Within PBEsol, the Ag_{Au} defect (6-fold site) in Au7InSn2Sb2 (space group #69) (1 of 14 replaced) is found to have a substitution energy of 0.50 eV.

Within r2SCAN, Ba2Ru2AsP (space group #74) is found to have a volume of 28.3 Å³/atom.

The Al_{In} defect in Ti4InSnC2 (space group #187) (1 of 4 replaced) was studied in HSE06 (remark: doubtful: it includes the strain energy of another functional's geometry), where its substitution energy equals -0.03 eV.

Within r2SCAN, the Zn_{Cu} defect in CuIn2PSe2 (space group #119) (1 of 5 replaced) is found to have a lattice constant a of 4.181 Å, a lattice constant c of 17.46 Å, a mean distance from the doped site to its 4 nearest neighbours of 2.482 Å and a change in volume per atom of 1.851 %.

Within MACE-MPA-0 (machine-learned potential), HfTa3Mn8 (space group #156) is found to have a shear modulus (Hill average) of 57.74 GPa, a Young's modulus (Hill average) of 158.4 GPa, an elastic constant C11 of 290.5 GPa, an elastic constant C12 of 177.8 GPa, an elastic constant C13 of 156.6 GPa and an elastic constant C33 of 295.1 GPa.

Within LDA, a (001) slab of TiRh (approximately 8 Å thick, with Au on the outermost Rh sites) is found to have a net magnetic moment of 0.05 μB/atom.

the ordered InP0.5As0.5(100) surface (space group #31) (film 4.2 angstroms in thickness) was studied in r2SCAN, where its electron affinity equals 3.49 eV.

La5Lu3Si8O28 (space group #1) was studied in PBEsol, where its computed band gap equals 4.70 eV.

The Se_{S}^0 defect (site 3 of 3) in Zn6S5Se (space group #5) (cell size N_atoms = 36) was studied in HSE06, where its mean outward shift of the defect site's first shell of neighbours equals 0.086 Å and its largest shift of a host atom equals 0.087 Å.

AuCu6In (space group #187) was studied in rSCAN, where its density of states within about 0.4 eV of the Fermi level equals 0.256 states/eV per atom.

Within SOGGA, Hg substituting for Ga in CaZn3Ga (space group I4mm) (1 in 5) is found to have a density of states within about 0.4 eV of the Fermi level of 0.417 states/eV per atom.

Co2Cu5Al (space group Pmm2) was studied in PBEsol, where its net magnetic moment equals 0.24 μB/atom.

Within optB88-vdW, the (110) surface of YScIrZn (space group F-43m) (4.7 Å film) (remark: doubtful: it includes the strain energy of another functional's geometry) is found to have a surface energy of 1.36 J/m2.

The P_{C} defect (site 2 of 4) in Hf5Ti2C7 (space group #2) (1 of 14 replaced) was studied in rev-vdW-DF2, where its density of states within about 0.4 eV of the Fermi level equals 0.172 states/eV per atom.

Within HSE06, a neutral Co interstitial in Y4Co4Ga (space group C2/m) (27-atom cell, from the pure elements) (remark: doubtful: it includes the strain energy of another functional's geometry) is found to have a formation energy of 2.17 eV.

The Ag_{Mg} defect in BaSrMgIn (space group #216) (1 of 8 replaced) was studied in HSE06, where its density of states within about 0.4 eV of the Fermi level equals 0.691 states/eV per atom.